Simulation summary

## NaBiOTe (space group P4/nmm)
optB88-vdW results
calculated smallest direct gap: 0.681 eV

## Zn4Cd2S3Te3 (space group Cm), +2% biaxial strain in the (001) plane
PBE results
calculated smallest direct gap: 0.510 eV

## AgCuB2H8 (space group P3m1), on the lattice of NaAgB2H8
revPBE results
calculated smallest direct gap: 2.530 eV

## Ga2InP3 (space group R3)
HSE06@PBE results
calculated smallest direct gap: 1.525 eV

## SnCa2Se6O, two-dimensional (2D) nanosheet
HSE06@PBE results
calculated smallest direct gap: 2.595 eV

## GeSnO4 (space group Cmmm)
GW (G0W0@LDA) results
calculated smallest direct gap: 2.447 eV

## YInAlN3 (space group I4mm)
r2SCAN results
calculated smallest direct gap: 1.551 eV

## LiSbSe2 (space group P3m1)
GW (G0W0@PBE) results
calculated smallest direct gap: 0.655 eV